- amorphous Si50Al29Zr21 oxide: r²SCAN+rVV10 (remark: a learned potential made the glass) Cahill-Pohl minimum thermal conductivity at 300 K 1.1 W m⁻¹ K⁻¹, glass-limit thermal conductivity from Cahill's formula for T ≫ ΘD 1.3 W m⁻¹ K⁻¹, speed of sound (longitudinal) 5.77 km/s, shear sound velocity 3.41 km/s
- B13Cr9Fe78 glass: DFT (r2SCAN) (remark: a learned potential made the glass; this method failed its lab check) phononic thermal conductivity kph at 300 K 0.96 W m⁻¹ K⁻¹
- In0.91Hf0.09O1.545 glass: r²SCAN+rVV10 (remark: a learned potential made the glass) Cahill-Pohl minimum thermal conductivity at 300 K 0.89 W m⁻¹ K⁻¹, glass-limit thermal conductivity from Cahill's formula for T ≫ ΘD 0.99 W m⁻¹ K⁻¹, speed of sound (longitudinal) 4.98 km/s, shear sound velocity 2.47 km/s
- amorphous Al39Zn35In26 oxide: r²SCAN+rVV10 (remark: a learned potential made the glass) Cahill-Pohl minimum thermal conductivity at 300 K 1.1 W m⁻¹ K⁻¹, glass-limit thermal conductivity from Cahill's formula for T ≫ ΘD 1.3 W m⁻¹ K⁻¹, speed of sound (longitudinal) 5.80 km/s, shear sound velocity 2.95 km/s
- B26N6Nb6Ta62 glass: DFT (r2SCAN) (remark: a learned potential made the glass) mass density (ρ) 13.967 g/cm³, average CN 11.393, mean bond length ⟨d⟩ 2.738 Å, ΔE_form -0.291 eV per atom
- As17Ge25Se44Te14 glass: r²SCAN+rVV10 (remark: a learned potential made the glass) mass density (ρ) 4.56 g/cm³
- S23Si46Te31 glass: r²SCAN+rVV10 (remark: a learned potential made the glass) isochoric specific heat capacity from harmonic phonons at 100 K 0.212 kJ/(kg K), isochoric specific heat capacity from harmonic phonons at 150 K 0.273 kJ/(kg K), isochoric specific heat capacity from harmonic phonons at 200 K 0.315 kJ/(kg K), isochoric specific heat capacity from harmonic phonons at 250 K 0.343 kJ/(kg K), isochoric specific heat capacity from harmonic phonons at 300 K 0.361 kJ/(kg K), isochoric specific heat capacity from harmonic phonons at 400 K 0.383 kJ/(kg K)
- Al0.7Hf0.3OxNy glass (N/(N+O) = 0.32): r²SCAN+rVV10 (remark: a learned potential made the glass; this method failed its lab check; its conductivities tend to be low) vibrational thermal conductivity at 600 K in the Allen–Feldman model 1.21 W m⁻¹ K⁻¹
- amorphous La2O3, interstitial Ag: hybrid DFT (HSE06) (remark: this method missed its lab check; a learned potential made the glass; only 2 of 5 sites gave a value) standard deviation of the site distribution of vertical levels for the +1 to +2 transition, referenced to the valence band top 0.02 eV, standard deviation of the site distribution of vertical levels for the +1 to 0 transition, referenced to the valence band top 0.20 eV
- Hf0.62Al0.38O1.81 glass: r²SCAN+rVV10 (remark: a learned potential made the glass; this method failed its lab check; its conductivities tend to be low) κAF at 300 K 0.875 W m⁻¹ K⁻¹, thermal diffusivity D at T = 300 K 0.344 mm²/s
- Si0.36N0.34H0.3 glass (mass density 2.530 g cm⁻³): r²SCAN+rVV10 (remark: a learned potential made the glass) pressure P 4.2 GPa
- Ta0.58Nb0.42O2.5 glass: r²SCAN with HSE06's shift (remark: a learned potential made the glass) theoretical Tauc band gap 4.366 eV, real part of the refractive index at 633 nm 2.087